Simulation summary

Formula & Space group & Case & Method & Remark & Result & expt. \\
\hline
β-Ga$_{2}$O$_{3}$ & No. 12 & interstitial Pt atom & G₀W₀@r2SCAN + r2SCAN relaxation energies & a lower state may be missing; spin-orbit coupling matters here, and is left out; less sure for a partly filled d or f shell; the host's gap may be too narrow; not converged with the cell's size; not checked against measurements & (+2/0) thermodynamic transition level above the valence band edge 2.75 eV & - \\
Bi on O's site in free-standing monolayer BiOCl & - & - & rev-vdW-DF2 & such values missed their lab check & (-1/-2) thermodynamic transition level above the valence band edge 3.37 eV; (-1/-2) thermodynamic transition level below the conduction band edge -0.61 eV; defect level ε(-1/-2) with respect to the vacuum level -4.29 eV & - \\
β-Si$_{3}$N$_{4}$ & - & Si-on-N antisite defect, N sublattice position coordinated by 3 Si atoms, mean separation 1.73 Å, total spin magnetization 1 μB (charge state +2), 0 μB (charge state +1) & DD-r2SCAN & - & (+2/+1) thermodynamic transition level above the valence band edge 0.74 eV; (+2/+1) thermodynamic transition level below the conduction band edge 6.21 eV & - \\
monoclinic HfO2 & P21/c & interstitial Si & DD-RSH-CAM & a lower state may be missing; this method missed its lab check & (+4/+2) thermodynamic transition level above the valence band edge 4.06 eV; (+4/+2) thermodynamic transition level below the conduction band edge 2.72 eV; (+2/0) thermodynamic transition level above the valence band edge 5.47 eV; (+2/0) thermodynamic transition level below the conduction band edge 1.32 eV & - \\
wurtzite GaN & P63mc & Si on Ga's site next to a vacancy of N, net spin 1 μB at charge +1 and 0 μB at charge 0 & HSE06 & the pair isn't bound at some charges & (+1/0) thermodynamic transition level above the valence band edge 2.81 eV; (+1/0) thermodynamic transition level below the conduction band edge 0.41 eV & - \\
wurtzite CdSe & No. 186 & Ti substituting for Cd & r2SCAN+rVV10 with HSE06 band edges & spin-orbit coupling matters here, and is left out; less sure for a partly filled d or f shell; this method missed its lab check & (+2/+1) thermodynamic transition level above the valence band edge 0.79 eV; (+2/+1) thermodynamic transition level below the conduction band edge 0.79 eV; (+1/0) thermodynamic transition level above the valence band edge 1.51 eV; (+1/0) thermodynamic transition level below the conduction band edge 0.08 eV & CdSe (P63mc): defect level above the valence band 1.69 eV (for Ti, donor (0/+), substitutional on cation site) \\
Rh substitutional at the Mo site of freestanding single-layer 2H-MoS$_{2}$ & - & - & HSE06 & such values missed their lab check & (+2/+1) thermodynamic transition level above the valence band edge -0.18 eV; (+2/+1) thermodynamic transition level below the conduction band edge 2.41 eV; defect level ε(+2/+1) with respect to the vacuum level -6.56 eV; (+1/0) thermodynamic transition level above the valence band edge 0.83 eV; (+1/0) thermodynamic transition level below the conduction band edge 1.40 eV; defect level ε(+1/0) with respect to the vacuum level -5.55 eV & - \\
double Se vacancy on adjacent sites, one on each face of the sheet, in unsupported monolayer 1T-PtSe$_{2}$ & - & - & rev-vdW-DF2 & such values missed their lab check & (+1/0) thermodynamic transition level above the valence band edge 0.11 eV; (+1/0) thermodynamic transition level below the conduction band edge 1.19 eV; defect level ε(+1/0) with respect to the vacuum level -5.75 eV; (0/-1) thermodynamic transition level above the valence band edge 1.20 eV; (0/-1) thermodynamic transition level below the conduction band edge 0.10 eV; defect level ε(0/-1) with respect to the vacuum level -4.66 eV & - \\
vacant S site in a free-standing single puckered layer of GeS & - & - & rev-vdW-DF2 & an unsure charge correction; such values missed their lab check & (-1/-2) thermodynamic transition level above the valence band edge 2.22 eV; (-1/-2) thermodynamic transition level below the conduction band edge -0.57 eV; defect level ε(-1/-2) with respect to the vacuum level -2.93 eV & - \\
zircon-type ZrSiO$_{4}$ & - & interstitial Cu atom & r2SCAN with HSE06 band edges + a polaron self-interaction correction & a lower state may be missing; less sure for a partly filled d or f shell; the carriers may be the host's own; a charge may not be stable; the host's gap may be too narrow & (+1/0) thermodynamic transition level above the valence band edge 5.34 eV; (+1/0) thermodynamic transition level below the conduction band edge 1.11 eV & - \\
Ga1 In1 O4 Zn1 & No. 10 & Li substituting for Zn next to Sn substituting for Ga, chemically ordered cations, lowest-energy relaxed structure in each charge state & HSE06 & not checked against measurements & (+1/0) thermodynamic transition level above the valence band edge 0.24 eV; ∂(ε(+1/0) − E$_{VBM}$)/∂P -21 meV/GPa; ∂(E$_{CBM}$ − ε(+1/0))/∂P 44 meV/GPa & - \\
bixbyite In$_{2}$O$_{3}$ & - & C substituting for O next to F substituting for O, charge-state-specific ground-state geometry & DD-r2SCAN & the pair may not be bound; its two charges lie on unlike sites or axes; not checked against measurements & (+3/+1) thermodynamic transition level above the valence band edge 2.75 eV; ∂(ε(+3/+1) − E$_{VBM}$)/∂P -25 meV/GPa; ∂(E$_{CBM}$ − ε(+3/+1))/∂P 61 meV/GPa & - \\
cubic Y$_{2}$O$_{3}$ & - & F substituting for O next to F substituting for O, charge-state-specific ground-state geometry & HSE06 & not checked against measurements & (0/-1) thermodynamic transition level above the valence band edge 5.25 eV; ∂(ε(0/-1) − E$_{VBM}$)/∂P 30 meV/GPa; ∂(E$_{CBM}$ − ε(0/-1))/∂P -1 meV/GPa & - \\
HfZrO4 & Pc & Mg on Hf's site, an ordered alloy, in its lowest form at each charge & r2SCAN & not checked against measurements & (-1/-2) thermodynamic transition level above the valence band edge 0.41 eV; ∂(ε(-1/-2) − E$_{VBM}$)/∂P 8 meV/GPa; ∂(E$_{CBM}$ − ε(-1/-2))/∂P 5 meV/GPa & - \\
CH on S's site in free-standing monolayer 1T-HfS2 & - & - & dielectric-dependent range-separated hybrid r2SCAN & depends on the cell's size; one charge is never the lowest in HSE06 (negative U); such values missed their lab check & (0/-1) thermodynamic transition level above the valence band edge 0.94 eV; (0/-1) thermodynamic transition level below the conduction band edge 2.11 eV; defect level ε(0/-1) with respect to the vacuum level -6.55 eV & - \\
ZrO2 & Pca21 & Ba on Zr's site & DD-RSH-CAM & - & (-1/-2) thermodynamic transition level above the valence band edge 2.03 eV; (-1/-2) thermodynamic transition level below the conduction band edge 4.43 eV & - \\